Computed values

| formula | symmetry | system | method | result |
|---|---|---|---|---|
| Li₂FeAlO₄ | #20 | - | r²SCAN+U | bulk modulus 92 GPa |
| Cs₃Ta₂As₄O₁₂Cl | #2 | substitutional germanium on the arsenic site (GeAs) | the study of a defect (r²SCAN, against HSE06's band edges) | dopant formation energy at mid-gap 1.33 eV |
| CsDyS₂ | #194 | - | r²SCAN+rVV10 | heat of formation -2.18 eV atom⁻¹ |
| CuHgBe2GaTe5 | P21 | - | HSE | calculated E_gap 1.56 eV |
| GaCrO₃(0001) | #155 | - | r²SCAN+U | surface energy per unit area 1.51 J m-2 |
| InF | Fm-3m | - | r²SCAN | heat of formation -1.61 eV atom⁻¹ |
| Co₃RuPd₂ | #11 | - | PBEsol, at 300 K with vibrations | finite-temperature volume V at 300 K (DFT-PBEsol, vibrations included) 12.55 Å^3/atom |
| BaCa3La6Sc4Mg6Ge10H6 | P4mm | - | r²SCAN | bulk modulus 58 GPa |